Crystal	Symmetry	Case	Theory	Result
wurtzite GaN	P63mc	Mn on Ga's site next to Zn on Ga's site, charge 0, spin 3/2, about Cs symmetry, nucleus: Ga with 4 N at 1.94 to 1.95 Å, 3.22 Å from the atom with the most spin, mean of 2 alike	HSE06 hybrid DFT	quadrupole coupling eQVzz/h of ⁶⁹Ga 4.46 MHz; field-gradient asymmetry η 0.68; net spin on the atom (in its Voronoi cell) 0.012 electrons; net s spin on the atom (in its PAW sphere) 0.003 electrons; net p spin on the atom (in its PAW sphere) 0.006 electrons; net d spin on the atom (in its PAW sphere) 0.003 electrons
β-Ga2O3	C2/m	Li on Ga's site next to a vacancy of O, charge +1, spin 1/2, on the Ga site with 4 O at a mean 1.84 Å and the O site with 3 Ga at a mean 1.91 Å, about C1 symmetry, nucleus: Ga with 4 O at 1.83 to 1.86 Å, 3.34 Å from the atom with the most spin	DD-PBE0 on HSE06 geometries	quadrupole coupling eQVzz/h of ⁶⁹Ga 17.1 MHz; net spin on the atom (in its Voronoi cell) -0.002 electrons